Computed values

* two-atom system of uncharged Sc and La in free space, lowest electronic state found, head-on collision, by centre-of-mass energy: scalar-relativistic LDA (remark: not checked against measurements) distance of closest approach (at 1 eV) 1.866 Å, distance of closest approach (at 3 eV) 1.790 Å, distance of closest approach (at 10 eV) 1.624 Å, distance of closest approach (at 30 eV) 1.397 Å, distance of closest approach (at 100 eV) 1.113 Å, distance of closest approach (at 300 eV) 0.857 Å
* two-atom system of uncharged Ru and Re in free space, lowest electronic state found, head-on collision, by centre-of-mass energy: scalar-relativistic LDA (remark: not checked against measurements; lacks spin-orbit coupling, which matters here) distance of closest approach (at 1 eV) 1.614 Å, distance of closest approach (at 3 eV) 1.577 Å, distance of closest approach (at 10 eV) 1.490 Å, distance of closest approach (at 30 eV) 1.353 Å, distance of closest approach (at 100 eV) 1.151 Å
* an isolated pair of neutral Mn and Pb atoms, lowest electronic state found, head-on collision, by centre-of-mass energy: scalar-relativistic CCSD(T) (remark: not checked against measurements; lacks spin-orbit coupling, which matters here) distance of closest approach (at 1 eV) 2.113 Å, distance of closest approach (at 3 eV) 1.963 Å, distance of closest approach (at 10 eV) 1.721 Å, distance of closest approach (at 30 eV) 1.463 Å, distance of closest approach (at 100 eV) 1.164 Å
* two-atom system of uncharged As and W in free space, lowest electronic state found, head-on collision, by centre-of-mass energy: scalar-relativistic CCSD(T) (remark: not checked against measurements; lacks spin-orbit coupling, which matters here; less sure, as one determinant describes the pair poorly) distance of closest approach (at 100 eV) 1.138 Å
* two-atom system of uncharged Sr and Cs in free space, lowest electronic state found, head-on collision, by centre-of-mass energy: scalar-relativistic r2SCAN (remark: not checked against measurements) distance of closest approach (at 1000 eV) 0.705 Å, distance of closest approach (at 3000 eV) 0.4979 Å
* two-atom system of uncharged As and I in free space, lowest electronic state found, head-on collision, by centre-of-mass energy: scalar-relativistic LDA (remark: not checked against measurements) distance of closest approach (at 1 eV) 1.910 Å, distance of closest approach (at 3 eV) 1.837 Å, distance of closest approach (at 10 eV) 1.675 Å, distance of closest approach (at 30 eV) 1.455 Å, distance of closest approach (at 100 eV) 1.164 Å, distance of closest approach (at 300 eV) 0.911 Å
* an isolated pair of neutral Xe atoms, lowest electronic state found, head-on collision, by centre-of-mass energy: scalar-relativistic Hartree-Fock (remark: the same calculation in r2SCAN missed its lab check on noble gases' repulsion below 80 eV) distance of closest approach (at 1 eV) 3.112 Å, distance of closest approach (at 3 eV) 2.714 Å, distance of closest approach (at 10 eV) 2.259 Å, distance of closest approach (at 30 eV) 1.828 Å, distance of closest approach (at 100 eV) 1.389 Å, distance of closest approach (at 300 eV) 1.054 Å
* two-atom system of uncharged Ir and Au in free space, lowest electronic state found, head-on collision, by centre-of-mass energy: scalar-relativistic MP2 (remark: not checked against measurements; lacks spin-orbit coupling, which matters here) distance of closest approach (at 100 eV) 1.259 Å
* two-atom system of uncharged Cd and Cs in free space, lowest electronic state found, head-on collision, by centre-of-mass energy: scalar-relativistic ωB97M-V (remark: not checked against measurements) distance of closest approach (at 1 eV) 2.827 Å, distance of closest approach (at 3 eV) 2.379 Å, distance of closest approach (at 10 eV) 1.940 Å, distance of closest approach (at 30 eV) 1.593 Å, distance of closest approach (at 100 eV) 1.261 Å, distance of closest approach (at 300 eV) 1.001 Å
* two-atom system of uncharged H and Hg in free space, lowest electronic state found, head-on collision, by centre-of-mass energy: scalar-relativistic Hartree-Fock (remark: not checked against measurements) distance of closest approach (at 1 eV) 1.369 Å, distance of closest approach (at 3 eV) 1.217 Å, distance of closest approach (at 10 eV) 1.000 Å, distance of closest approach (at 30 eV) 0.781 Å, distance of closest approach (at 100 eV) 0.557 Å, distance of closest approach (at 300 eV) 0.3815 Å
* an isolated pair of neutral Be and Mo atoms, lowest electronic state found, head-on collision, by centre-of-mass energy: scalar-relativistic CCSD(T) (remark: not checked against measurements) distance of closest approach (at 1 eV) 1.834 Å, distance of closest approach (at 3 eV) 1.604 Å, distance of closest approach (at 10 eV) 1.282 Å, distance of closest approach (at 30 eV) 1.016 Å, distance of closest approach (at 100 eV) 0.764 Å, distance of closest approach (at 300 eV) 0.544 Å
* two-atom system of uncharged P and Ru in free space, lowest electronic state found, head-on collision, by centre-of-mass energy: scalar-relativistic LDA (remark: not checked against measurements) distance of closest approach (at 1 eV) 1.536 Å, distance of closest approach (at 3 eV) 1.491 Å, distance of closest approach (at 10 eV) 1.381 Å, distance of closest approach (at 30 eV) 1.216 Å, distance of closest approach (at 100 eV) 0.992 Å, distance of closest approach (at 300 eV) 0.771 Å
* two-atom system of uncharged K and Ti in free space, lowest electronic state found, head-on collision, by centre-of-mass energy: scalar-relativistic CCSD(T) (remark: not checked against measurements) distance of closest approach (at 10 eV) 1.585 Å, distance of closest approach (at 30 eV) 1.283 Å, distance of closest approach (at 100 eV) 0.957 Å, distance of closest approach (at 300 eV) 0.717 Å, distance of closest approach (at 3000 eV) 0.3159 Å
* two-atom system of uncharged C and As in free space, lowest electronic state found, head-on collision, by centre-of-mass energy: scalar-relativistic LDA (remark: not checked against measurements) distance of closest approach (at 1 eV) 1.268 Å, distance of closest approach (at 3 eV) 1.232 Å, distance of closest approach (at 10 eV) 1.139 Å, distance of closest approach (at 30 eV) 0.991 Å, distance of closest approach (at 100 eV) 0.763 Å, distance of closest approach (at 300 eV) 0.554 Å
* two-atom system of uncharged Co and Mo in free space, lowest electronic state found, head-on collision, by centre-of-mass energy: scalar-relativistic CCSD(T) (remark: not checked against measurements; less sure, as one determinant describes the pair poorly) distance of closest approach (at 1 eV) 1.693 Å
* two-atom system of uncharged V and Kr in free space, lowest electronic state found, head-on collision, by centre-of-mass energy: scalar-relativistic MP2 (remark: not checked against measurements) distance of closest approach (at 1000 eV) 0.558 Å
* an isolated pair of neutral La atoms, lowest electronic state found, head-on collision, by centre-of-mass energy: scalar-relativistic MP2 (remark: not checked against measurements) distance of closest approach (at 1 eV) 2.153 Å, distance of closest approach (at 3 eV) 2.073 Å, distance of closest approach (at 10 eV) 1.896 Å, distance of closest approach (at 30 eV) 1.655 Å, distance of closest approach (at 300 eV) 1.030 Å
* an isolated pair of neutral Ti and Sb atoms, lowest electronic state found, head-on collision, by centre-of-mass energy: scalar-relativistic Hartree-Fock (remark: not checked against measurements) distance of closest approach (at 1 eV) 2.336 Å, distance of closest approach (at 3 eV) 2.103 Å, distance of closest approach (at 10 eV) 1.768 Å, distance of closest approach (at 30 eV) 1.467 Å, distance of closest approach (at 100 eV) 1.147 Å, distance of closest approach (at 300 eV) 0.861 Å
* two-atom system of uncharged P and Y in free space, lowest electronic state found, head-on collision, by centre-of-mass energy: scalar-relativistic MP2 (remark: not checked against measurements) distance of closest approach (at 1 eV) 1.826 Å, distance of closest approach (at 3 eV) 1.744 Å, distance of closest approach (at 10 eV) 1.554 Å, distance of closest approach (at 100 eV) 1.037 Å, distance of closest approach (at 300 eV) 0.770 Å, distance of closest approach (at 1000 eV) 0.524 Å
* two-atom system of uncharged N and Cs in free space, lowest electronic state found, head-on collision, by centre-of-mass energy: scalar-relativistic CCSD(T) (remark: not checked against measurements) distance of closest approach (at 1 eV) 1.808 Å, distance of closest approach (at 3 eV) 1.605 Å, distance of closest approach (at 10 eV) 1.381 Å, distance of closest approach (at 30 eV) 1.170 Å, distance of closest approach (at 100 eV) 0.926 Å, distance of closest approach (at 300 eV) 0.684 Å
* an isolated pair of neutral Ni and Ta atoms, lowest electronic state found, head-on collision, by centre-of-mass energy: scalar-relativistic PBE0 (remark: not checked against measurements) distance of closest approach (at 300 eV) 0.847 Å, distance of closest approach (at 1000 eV) 0.643 Å, distance of closest approach (at 3000 eV) 0.469 Å
* two-atom system of uncharged F and Hg in free space, lowest electronic state found, head-on collision, by centre-of-mass energy: scalar-relativistic LDA (remark: not checked against measurements) distance of closest approach (at 1 eV) 1.578 Å, distance of closest approach (at 3 eV) 1.509 Å, distance of closest approach (at 10 eV) 1.369 Å, distance of closest approach (at 30 eV) 1.188 Å, distance of closest approach (at 100 eV) 0.951 Å, distance of closest approach (at 300 eV) 0.729 Å
* two-atom system of uncharged Ti and Hg in free space, lowest electronic state found, head-on collision, by centre-of-mass energy: scalar-relativistic LDA (remark: not checked against measurements) distance of closest approach (at 1 eV) 2.076 Å, distance of closest approach (at 3 eV) 1.919 Å, distance of closest approach (at 10 eV) 1.673 Å, distance of closest approach (at 30 eV) 1.409 Å, distance of closest approach (at 100 eV) 1.117 Å, distance of closest approach (at 300 eV) 0.873 Å
* two-atom system of uncharged Cl and Tl in free space, lowest electronic state found, head-on collision, by centre-of-mass energy: scalar-relativistic ωB97M-V (remark: not checked against measurements) distance of closest approach (at 300 eV) 0.858 Å, distance of closest approach (at 1000 eV) 0.620 Å, distance of closest approach (at 3000 eV) 0.4332 Å